Computed values

Q: What does HSE06-D3(BJ)//r2SCAN+rVV10 give for the reaction O-H* + V(NEtMe)4 → O-V(NEtMe)3* + HNEtMe (first ligand exchange) on α-cristobalite SiO2(101) with 4.9 single silanols per nm² (1.63 nm² cell) (remark: r2SCAN+rVV10 missed its lab check on barriers; a barrierless path may exist; a higher saddle may lie on the way; the saddle covers only a later part of the step)?
A: The activation energy from the start of the reaction path is 0.13 eV and the ETS − E(separated reactants) is -1.15 eV.